DFT results

At the DD-r2SCAN level, a vacancy of Hf in HfZrO4 (Pc) (net spin 0 μB at charge 0 and 1 μB at charge -1) (remark: the same atoms are lower as another defect) shows a mass-weighted displacement ΔQ between charge states 0 and -1 of 6.04 amu^½ Å and a maximum atomic displacement between charge states 0 and -1 of 1.02 angstrom. According to DFT-HSE06, Ge on Si's site next to Te on Si's site in diamond cubic Si (Fd-3m) (net spin 1 μB at charge +1 and 0 μB at charge 0) (remark: depends on the cell's size) has a mass-weighted displacement ΔQ between charge states +1 and 0 of 0.39 amu^½ Å and a maximum atomic displacement between charge states +1 and 0 of 0.03 angstrom. At the HISS level, Ga on Sn's site in rutile SnO2 (P42/mnm) (net spin 1 μB at charge 0 and 0 μB at charge -1) shows a mass-weighted displacement ΔQ between charge states 0 and -1 of 3.41 amu^½ Å and a maximum atomic displacement between charge states 0 and -1 of 0.23 angstrom. At the DFT-HSE06 level, Ge on Hf's site near the interface of monoclinic HfO2(001) on amorphous SiO2 (0.5 Å into the monoclinic HfO2 from interface 2, at a site bonded to 7 O) (remark: one site in one model; this method missed its lab check; includes rebonding) shows a mass-weighted displacement ΔQ between charge states 0 and -2 of 10.7 amu^½ Å. At the DD-r2SCAN level, a S dopant on an O site in β-Ga2O3 (C2/m) (on the O site with 3 Ga neighbours at a mean 1.91 Å, net spin 0 μB at charge +2 and 1 μB at charge +1) (remark: one charge is never the lowest (negative U)) shows a mass-weighted displacement ΔQ between charge states +2 and +1 of 5.82 amu^½ Å and a maximum atomic displacement between charge states +2 and +1 of 0.81 angstrom. At the DFT-HSE06 level, a C dopant on a N site adjacent to an Al vacancy in AlN (net spin 0 μB at charge +2 and 1 μB at charge +1) (remark: it has rearranged away from the named sites; the same atoms are lower as another defect; one charge is never the lowest (negative U); an unsure charge correction) shows a mass-weighted displacement ΔQ between charge states +2 and +1 of 1.38 amu^½ Å and a maximum atomic displacement between charge states +2 and +1 of 0.25 angstrom. At the DFT-r2SCAN level, a Te dopant on an As site adjacent to an As vacancy in AsGa (net spin 1 μB at charge +1 and 0 μB at charge 0) (remark: one charge is never the lowest (negative U)) shows a mass-weighted displacement ΔQ between charge states +1 and 0 of 11.03 amu^½ Å and a maximum atomic displacement between charge states +1 and 0 of 0.89 angstrom. According to DFT-HSE06, a Mg dopant on an Al site adjacent to an O vacancy in sapphire (Al2O3) (net spin 0 μB at charge +1 and 1 μB at charge 0) has a mass-weighted displacement ΔQ between charge states +1 and 0 of 1.82 amu^½ Å and a maximum atomic displacement between charge states +1 and 0 of 0.20 angstrom. At the DFT-HSE06 level, a Fe dopant on a Zr site in baddeleyite (O2Zr) (net spin 4 μB at charge 0 and 5 μB at charge -1) (remark: the spin is unsure) shows a mass-weighted displacement ΔQ between charge states 0 and -1 of 2.46 amu^½ Å and a maximum atomic displacement between charge states 0 and -1 of 0.24 angstrom. At the DD-r2SCAN level, a Ge dopant on a La site in A-La2O3 (net spin 0 μB at charge -1 and 1 μB at charge -2) (remark: one charge is never the lowest (negative U)) shows a mass-weighted displacement ΔQ between charge states -1 and -2 of 7.78 amu^½ Å and a maximum atomic displacement between charge states -1 and -2 of 0.89 angstrom. At the DFT-HSE06 level, a C dopant on a N site adjacent to a N vacancy in β-N4Si3 (on the N site with 3 Si neighbours at a mean 1.73 Å and the N site with 3 Si neighbours at a mean 1.74 Å, net spin 0 μB at charge 0 and 1 μB at charge -1) shows a mass-weighted displacement ΔQ between charge states 0 and -1 of 4.23 amu^½ Å and a maximum atomic displacement between charge states 0 and -1 of 0.61 angstrom. According to DFT-r2SCAN, a P dopant on a Si site adjacent to a H interstitial in alpha-quartz O2Si (net spin 0 μB at charge +2 and 1 μB at charge +1) (remark: it has rearranged away from the named sites; one charge is never the lowest (negative U); the pair isn't bound at some charges) has a mass-weighted displacement ΔQ between charge states +2 and +1 of 7.26 amu^½ Å and a maximum atomic displacement between charge states +2 and +1 of 1.05 angstrom. According to DFT-HSE06, O-site N near the a-HfO2/a-In3GaZn2O8 interface (6.4 Å into the amorphous In3GaZn2O8 from interface 1, at a site bonded to 1 Ga + 2 In + 1 Zn) (remark: one site in one model; the glass itself may hold the carrier; includes a wider rearrangement of the stack; this method missed its lab check; includes rebonding) has a mass-weighted displacement ΔQ between charge states +2 and -1 of 17.7 amu^½ Å. At the DFT-HSE06 level, a B dopant on a Ge site adjacent to a Ge vacancy in zinc-blende GeSi (F-43m) (an ordered alloy, net spin 1 μB at charge 0 and 0 μB at charge -1) (remark: the same atoms are lower as another defect; the spin is unsure) shows a mass-weighted displacement ΔQ between charge states 0 and -1 of 5.15 amu^½ Å and a maximum atomic displacement between charge states 0 and -1 of 0.51 angstrom. At the HISS level, a La dopant on a Hf site in ferroelectric orthorhombic HfO2 (net spin 3 μB at charge +2 and 2 μB at charge +1) (remark: the same atoms are lower as another defect; the spin is unsure) shows a mass-weighted displacement ΔQ between charge states +2 and +1 of 3.32 amu^½ Å and a maximum atomic displacement between charge states +2 and +1 of 0.19 angstrom. According to DFT-HSE06, O_i point defect near the interface of a-Al2O3 on a-InGa3Zn2O8 (0.2 Å into the amorphous Al2O3 from interface 1, bonded to 1 Ga + 1 O at charge +1, bonded to 2 Ga + 1 Zn at charge -2) (remark: one site in one model; a metastable level; its depth differs with its charge; this method missed its lab check; includes rebonding) has a mass-weighted displacement ΔQ between charge states 0 and -1 of 16.2 amu^½ Å. According to HISS, Ti on Ga's site in zinc-blende GaP (F-43m) (net spin 1 μB at charge 0 and 2 μB at charge -1) has a mass-weighted displacement ΔQ between charge states 0 and -1 of 1.06 amu^½ Å and a maximum atomic displacement between charge states 0 and -1 of 0.04 angstrom. According to DFT-HSE06, a F dopant on a N site adjacent to a Ge dopant on a Ga site in GaN (net spin 1 μB at charge +2 and 0 μB at charge +1) (remark: one charge is never the lowest (negative U); the pair isn't bound at some charges) has a mass-weighted displacement ΔQ between charge states +2 and +1 of 2.73 amu^½ Å and a maximum atomic displacement between charge states +2 and +1 of 0.34 angstrom. According to DFT-HSE06, O-site N near the a-Al2O3/a-InGaZn4O7 interface (0.3 Å into the amorphous Al2O3 from interface 1, at a site bonded to 1 Al + 1 Ga + 2 Zn) (remark: one site in one model; a metastable level; includes a wider rearrangement of the stack; not converged with the cell's size; this method missed its lab check; includes rebonding) has a mass-weighted displacement ΔQ between charge states +1 and 0 of 19.4 amu^½ Å. According to DFT-HSE06, a vacancy of Y in cubic Y2O3 (Ia-3) (on the Y site with 6 O neighbours at a mean 2.28 Å, net spin 2 μB at charge +1 and 1 μB at charge 0) has a mass-weighted displacement ΔQ between charge states +1 and 0 of 2.67 amu^½ Å and a maximum atomic displacement between charge states +1 and 0 of 0.18 angstrom. At the DFT-HSE06 level, a silicon vacancy near the interface between SiO2 and Si(001) in model 3 (2.1 Å into the Si from interface 1, at a site bonded to 4 Si) (remark: one site in one model; one charge is only metastable; the defect moves or rebonds away from this site; includes a wider rearrangement of the stack; its rebonding leaves an atom further out short of a bond; this method missed its lab check) shows a mass-weighted displacement ΔQ between charge states +2 and +1 of 3.1 amu^½ Å. According to DFT-HSE06, a near-interface V_As in a pseudomorphic In0.5Al0.5As/In0.5Ga0.5As(001) heterostructure (9.5 Å into the In0.5Ga0.5As from interface 2, at a site bonded to 2 Ga + 2 In) (remark: one site in one model; one charge is only metastable; not converged with the cell's size; this method missed its lab check; includes rebonding) has a mass-weighted displacement ΔQ between charge states +1 and -1 of 12.0 amu^½ Å. At the DD-r2SCAN level, a N dopant on an O site in anatase (O2Ti) (net spin 1 μB at charge +4 and 2 μB at charge +3, in a metastable form at charge +4) (remark: it has rearranged away from the named sites; one charge is never the lowest (negative U)) shows a mass-weighted displacement ΔQ between charge states +4 and +3 of 5.13 amu^½ Å and a maximum atomic displacement between charge states +4 and +3 of 0.90 angstrom. At the HISS level, a Pb dopant on a Zn site in zinc-blende SZn (net spin 1 μB at charge +1 and 0 μB at charge 0) shows a mass-weighted displacement ΔQ between charge states +1 and 0 of 1.85 amu^½ Å and a maximum atomic displacement between charge states +1 and 0 of 0.12 angstrom.